First-principles data

According to r2SCAN+rVV10, the reconstructed clean β-Ga2O3(010) surface after adsorption of 20.4 H/nm² (simulation cell with a 1.37 nm² cross-section parallel to the surface) (remark: a rebuilt layer, which a real surface needn't reach; from a provisional projection) has a mean H-O ICOHP for added hydrogen bonded to 1 O of -9.24 eV and an ICOBI-derived mean bond order of H–O bonds formed by added H having 1 O in the first coordination shell of 0.76.

At the r2SCAN+rVV10 level, an initially uncovered monoclinic-phase HfO2 (-111) facet following adsorption of 6.9 HCl per square nanometre (simulation cell with a 1.31 nm² cross-section parallel to the surface) (remark: a rebuilt layer, which a real surface needn't reach; from a provisional projection) shows a mean H-O ICOHP for added hydrogen bonded to 1 O of -8.65 eV and an ICOBI-derived mean bond order of H–O bonds formed by added H having 1 O in the first coordination shell of 0.68.

According to r2SCAN+rVV10, bixbyite-type In2O3(111) with 1.7 HCl per nm² adsorbed on the clean surface (simulation cell with a 1.78 nm² cross-section parallel to the surface) (remark: from a provisional projection) has a mean H-O ICOHP for added hydrogen bonded to 1 O of -9.31 eV and an ICOBI-derived mean bond order of H–O bonds formed by added H having 1 O in the first coordination shell of 0.82.

At the r2SCAN+rVV10 level, Al2O3 (amorphous, initially bare) after HCl adsorption to a surface coverage of 14.4 per square nanometer (simulation cell with a 1.11 nm² cross-section parallel to the surface) (remark: a rebuilt layer, which a real surface needn't reach; from a provisional projection; one patch of a glass that a learned potential made) shows a mean H-O ICOHP for added hydrogen bonded to 1 O of -8.76 eV and an ICOBI-derived mean bond order of H–O bonds formed by added H having 1 O in the first coordination shell of 0.72.

At the r2SCAN+rVV10 level, a restructured, hydroxylated h-La2O3(0001) surface bearing OH, after uptake of 0.8 HF molecules per nm² (simulation cell with a 1.20 nm² cross-section parallel to the surface) (remark: a rebuilt layer, which a real surface needn't reach; from a provisional projection) shows a mean H-O ICOHP for added hydrogen bonded to 1 O of -9.40 eV and an ICOBI-derived mean bond order of H–O bonds formed by added H having 1 O in the first coordination shell of 0.84.

At the r2SCAN+rVV10 level, a rearranged amorphous SiO2 surface with free OH at an adsorbed HF coverage of 5.5 nm⁻² (simulation cell with a 1.45 nm² cross-section parallel to the surface) (remark: a rebuilt layer, which a real surface needn't reach; from a provisional projection; one patch of a glass that a learned potential made) shows a mean H-O ICOHP for added hydrogen bonded to 1 O of -9.16 eV and an ICOBI-derived mean bond order of H–O bonds formed by added H having 1 O in the first coordination shell of 0.75.

At the r2SCAN+rVV10 level, hydroxylated anatase TiO2(001), with 4.7 terminal OH per nm², after adsorbing 4.7 HF per nm² (1.28 nm² cell) (remark: a rebuilt layer, which a real surface needn't reach; from a provisional projection) shows a mean H-O ICOHP for added hydrogen bonded to 1 O of -9.11 eV and an ICOBI-derived mean bond order of H–O bonds formed by added H having 1 O in the first coordination shell of 0.74.